Crystal & Symmetry & System & Theory & Remark & Result & measured \\
\hline
alpha-quartz SiO2 & P3221 & C on Si's site next to a vacancy of O, charge +1, spin 1/2, about C1 symmetry, nucleus: O with 1 C at 1.28 Å and 1 Si at 1.71 Å, 4.05 Å from the atom with the most spin & DD-PBE0 on HSE06 geometries & this charge is never the stable one & ¹⁷O hyperfine coupling (A$_{xx}$ + A$_{yy}$ + A$_{zz}$)/3 -3.29 MHz; uniaxial hyperfine constant b of the oxygen-17 nucleus (A∥ = a + 2b) -0.49 MHz; ¹⁷O quadrupolar coupling constant C$_Q$ -9.45 MHz; Voronoi atomic spin population ρ 0.008 electrons & - \\
Zn-Ti co-doped wurtzite AlN with 8.33% Zn and 8.33% Ti on the cation sites & - & (0001) film at -1% biaxial strain, one quasi-random Al40Zn4Ti4N48 cell & GGA-PBEsol & not checked against measurements & a-axis lattice constant 3.113 Å; lattice parameter c 5.030 Å & - \\
Si-I & - & substitutional Zn, charge -1, spin 1/2, about Cs symmetry, nucleus: Si with 3 Si at 2.34 to 2.35 Å and 1 Zn at 2.50 Å, with the most spin & HSE & the isotropic part lacks core polarization & isotropic ²⁹Si hyperfine parameter A$_{iso}$ -133 MHz; b(²⁹Si) (A∥ = a + 2b) -40.6 MHz & - \\
amorphous phase of In-Ga-Zn-O with 2:1:1 cation stoichiometry & - & O atom (neighbours Zn at 2.05 Å (which has 4 O), In at 2.08 Å (5 O), In at 2.20 Å (5 O), In at 2.36 Å (6 O); 2.45 Å from the defect) at interstitial H (charge 0; as H on metal; nearest metals Zn at 1.7 Å, In at 2.1 Å, Zn at 2.6 Å, In at 2.8 Å and In at 3.0 Å) & HSE06 on r2SCAN geometries & a learned potential made the glass; the structure isn't a minimum in HSE06; this form is never the stable one in HSE06 & ¹⁷O a$_{iso}$ -30.7 MHz; smallest-magnitude principal value of the ¹⁷O hyperfine tensor -1.6 MHz; ¹⁷O hyperfine principal value (intermediate in magnitude) -1.9 MHz; ¹⁷O hyperfine tensor eigenvalue of greatest magnitude -88.6 MHz & - \\
β-Si$_3$N$_4$(0001) with 6.0 × 10¹⁴ NH$_2$/cm² and 6.0 × 10¹⁴ NH/cm² & - & etch step (*N)2(*NH)SiF + HF(g) + H2O(g) → (*N)2SiF2···*NH2 + H2O(g) (HF adding across the Si-N back bond (to *NH), with H2O as the proton's relay; biaxially strained by +4%), 1.62 nm² cell & r2SCAN+rVV10 & the saddle covers only part of the step & zero-point contribution to the activation barrier measured from the adsorbed reactant -0.10 eV; zero-point correction to the barrier measured from the separated reactants 0.08 eV & - \\
the gas-phase reaction BMe2(NMe2) → BHMe2 + MeN=CH2 & - & - & PBE0-D3(BJ) & - & modulus of the imaginary harmonic frequency of the transition structure 277 1/cm; interatomic distance between carbon and hydrogen in the transition state, for the bond that breaks 2.034 Å; interatomic distance between boron and nitrogen in the transition state, for the bond that breaks 1.835 Å; r‡(B···H), forming 1.244 Å & - \\
atomic O adsorbed on fluorinated bixbyite Y2O3(111), with 9.3 F per nm² & - & coverage 0.52 per nm² & rev-vdW-DF2//r2SCAN+rVV10 & not checked against measurements; one of several forms of this termination & energy of adsorption, negative when adsorption is favorable -2.72 eV; adsorption energy referenced to half a gas-phase O$_2$ molecule 0.36 eV & - \\
hexagonal Y$_5$Si$_3$H & P6$_3$/mcm & r2SCAN structure & HSE06 + Boltzmann transport with a constant mean free path & the same calculation in r2SCAN missed its lab check; a lower, magnetic state may exist; the mean Hall coefficient's sign depends on the scattering that is assumed; so anisotropic that a polycrystal's value can lie far from the mean & initial slope dρ_H/dB of the ordinary Hall resistivity for B ∥ a at 295 K (negative if electron-like) -10.3 ×10⁻¹⁰ m³/C; ordinary Hall coefficient R$_0$ in the low-field limit (T = 295 K, H ∥ c, negative for electrons) 34.8 ×10⁻¹⁰ m³/C; orientationally averaged weak-field ordinary Hall coefficient at 295 K 4.70 ×10⁻¹⁰ m³/C & - \\
interstitial H near the interface of Si3N4 on the polar faces of Al0.25Ga0.75N & - & 5.0 Å into the amorphous Si3N4 from interface 1, the metal face, (0001), of Al0.25Ga0.75N against Si3N4, bonded to 1 N at charge +1, bonded to 1 Si at charge -1 & HISS & one site in one model; its depth differs with its charge; the same calculation in HSE06 missed its lab check & effective Hubbard correlation energy U of the defect at charge 0 -3.52 eV & - \\
an extra O atom in amorphous Ti35Al15N50 & - & mean over cells, without zero-point energy & PBEsol on rescaled r2SCAN geometries & not checked against measurements; the glass itself settled at a saddle, which makes this unsure; a most stable site has a host atom moved to another place, and a lower one may have been missed; leaves out a cell with no converged saddle; for H in metallic glasses such barriers are mostly above the measured ones; a learned potential made the glass & E$_a$,diff 3.30 eV & - \\
H-terminated Si$_{0.75}$Ge$_{0.25}$(001)-(2×1) apart from the reaction site, pseudomorphically strained to Si (−1.0%) & - & reaction SiH2Cl2(g) → SiH2Cl* + Cl* (dissociative adsorption) at the two atoms of one dimer (bare Si and bare Si), 2.36 nm² cell & rev-vdW-DF2//r2SCAN+rVV10 & r2SCAN+rVV10 missed its lab check on barriers; one random arrangement of the alloy & energy barrier measured from the adsorbed state 0.09 eV; transition-state energy relative to the separated reactants -0.28 eV; reverse activation energy 1.91 eV; effective energy barrier (largest climb from any state to any later state on the path) 0.09 eV & - \\
the reaction CH3CH2I* → CH2CH2I* + H* on Ru(0001) precovered with 5.9 CH3 per nm² & - & 1.02 nm² cell & rev-vdW-DF2 & this method missed its lab check on clean surfaces' barriers; an adsorbed state may be short-lived; the saddle is mainly another motion than the bond's breaking; further bonds break past the saddle; the top lies below the separated reactants or products & activation barrier for the back reaction starting from separately adsorbed products -0.20 eV & - \\
cubic CdTe & F-43m & Te vacancy at an intrinsic stacking fault on the (111) plane, charge 0 & r²SCAN & - & ΔV$_{rel}$ at a site remote from the fault plane -23.8 Å^3 & - \\
cubic AlRu & Pm-3m & (3 -1 1)-oriented surface, unreconstructed, vicinal to Al-ended (100), second lowest-energy edge termination in PBEsol at midway chemical potentials, whose least coordinated atom is Al with 4 neighbours, with 1 more Al atom per period than the crystal and its terraces would have & LDA on rescaled PBEsol geometries & not checked against measurements & E$_{surf}$ (chemical potentials midway between the pure elements' limits) 2.3 J m-2 & - \\
InGaZnO$_4$ (amorphous) & - & O atom (bonded to 2 Ga and 1 Zn; 3.16 Å from the defect) at an O vacancy holding two H (charge 0; as two H on metals; the missing O was bonded to 1 Ga and 2 Zn; nearest metals Zn at 1.5 Å, Zn at 2.7 Å, Zn at 2.8 Å, Zn at 3.5 Å and Ga at 3.5 Å) & LAK on r2SCAN geometries & such values missed their lab check; a learned potential made the glass; the structure isn't a minimum in HSE06; includes a lasting rearrangement of the glass & C_Q (e²qQ/h) of ¹⁷O 4.41 MHz & - \\
hydrogenated amorphous silicon carbon nitride (SiCN:H) with 39 at.% H (model composition Si$_{36}$N$_{22}$C$_{28}$H$_{54}$) & - & reaction Si-N + H2S → Si-SH + H-N of one molecule with one Si-N bond, at one 1.77 Å bond picked for a low transition state, with the attacked Si bonded to 2 N and 2 C, and the leaving N to 1 H and 2 Si at angles of 116° and 118° to the bond & r2SCAN+rVV10 & this method missed its lab check on reaction energies; the glass is a bond-switching model; the attacked bond doesn't fully break & ΔE$_{rxn}$ (vs. free molecule + empty glass, negative = favourable) -0.40 eV & - \\
zinc-blende SiGe & F-43m & Cd on Si's site, an ordered alloy, net spin 2 μB at charge 0 and 1 μB at charge -1 & r²SCAN & the spin is unsure; less sure for a partly filled level; the carrier changes its orbital on the way; from an extrapolated curve; such barriers missed their lab check, and real ones can be far lower & classical thermal barrier for electron capture from the 1D configuration-coordinate model, starting charge state 0 1.32 eV; classical hole capture barrier at charge -1 from the configuration coordinate diagram 0.26 eV & - \\
bilayer of GaSe-type Ga2SSe (Se-Ga-Ga-S from the bottom) on H-MoTe2 sliding from AbA BccB to AbA CaaC stacking & - & sites lettered from the bottom, anions in capitals, strained to a common lattice & r2SCAN+rVV10 & not checked against measurements & lattice constant a 3.600 Å; biaxial strain of the H-MoTe2 layer 1.8 %; biaxial strain of the GaSe-type Ga2SSe (Se-Ga-Ga-S from the bottom) layer -1.76 %; magnitude of the electrostatic potential step across a lone GaSe-type Ga2SSe layer on this lattice 0.215 V; change in the electrostatic potential jump, upper minus lower vacuum 57.3 mV; 2D ferroelectric polarization (half the magnitude of the out-of-plane dipole change per area on switching) 0.254 pC/m & - \\
reaction chain-C6* → CCCCC* + C* on Al/Ni-terminated NiAl(110) & - & chain-C6: a chain of bare carbon atoms & RPBE//rev-vdW-DF2 & not checked against measurements & reaction energy relative to isolated adsorbed species, without coadsorbate interactions 0.30 eV & - \\
alpha-Al2O3 & R-3c & Mo on Al's site, charge +3, no free-carrier scattering, 1e20 defects/cm³ & PBEsol (partly with r2SCAN force constants) + T-matrix and Boltzmann transport & the same calculation in r2SCAN missed its lab check on dopants that give free carriers; the defect's scattering is probably a little low; may not be converged in the phonon mesh & in-plane (⊥ c) lattice thermal conductivity at room temperature 24.3 W/(m K); lattice thermal conductivity along the c axis at room temperature 24.5 W/(m K) & - \\
orthorhombic NiSi & Pnma & (1 1 1) slab, outer planes as cut: Si/Si/Ni/Si at depths of 0.0/0.1/0.2/0.4 Å, axes: 5.2 × 3.4 × 5.6 Å & optB88-vdW//rev-vdW-DF2 & not checked against measurements & work function φ 5.0 eV & NiSi (Pnma): work function = 4.84 eV (approximate value) \\
tetragonal (P42/nmc) phase of HfO$_2$ doped with Al on 6.25% of cation sites, with 1.56% of the O sites vacant for charge compensation & - & clamped to the polar phase's (111) plane at -2% biaxial strain, in its own lowest orientation, one quasi-random Hf30Al2O63 cell & GGA-PBEsol & not checked against measurements; the tetragonal cell is distorted, and is tetragonal only on average & pseudocubic lattice parameter, shortest axis 5.031 Å; median of the three pseudocubic lattice parameters 5.045 Å; longest pseudocubic axis 5.161 Å & - \\
gaseous HfBr & - & name: hafnium monobromide & r2SCAN-D4//ωB97X-D3(BJ) & not checked against measurements; includes a large, rough spin-orbit shift & IE_v 6.86 eV; adiabatic ionisation energy 6.75 eV & - \\
gaseous PH(OMe) & - & name: hydrido(methoxo)phosphorus & binary-encounter-Bethe (BEB) theory on Hartree-Fock orbitals with an ωB97M-V threshold & not checked against measurements & ionization rate constant K$_{iz}$ for Maxwellian electrons at T$_e$ = 2 eV 3.4e-16 m³/s; ionization rate constant K$_{iz}$ for Maxwellian electrons at T$_e$ = 3 eV 2.1e-15 m³/s; ionization rate constant K$_{iz}$ for Maxwellian electrons at T$_e$ = 5 eV 1.2e-14 m³/s; ionization rate constant K$_{iz}$ for Maxwellian electrons at T$_e$ = 10 eV 5.7e-14 m³/s & - \\